Simulation summary

Crystal; Symmetry; Case; Theory; Remark; me* [m0]
PdKCsSe2; Imm2, No. 44; -; SCAN; -; 0.73
TiPb2O4; I4/mmm, No. 139; -; hybrid DFT (HSE06); doubtful; 0.67
K3LuH2F4; C2/m; -; vdW-DF-C09; doubtful; 1.35
Mg3ZnIn2P2N8; P1; on the lattice of Mg3ZnGa2P2N8; DFT (r2SCAN); -; 0.33
C2H8N2; P21/c; at 1 GPa; r²SCAN+D3(BJ); -; 0.60
MgSr2BaTe4; Imma, No. 74; -; DFT (PBEsol); -; 0.17
AlSiTe3; C2/m, No. 12; -; r²SCAN+D3(BJ); -; 0.45
ordered ZnS0.5Se0.25Te0.25; Pm, No. 6; -0.8% (001) biaxial strain; DFT (PBEsol); -; 0.14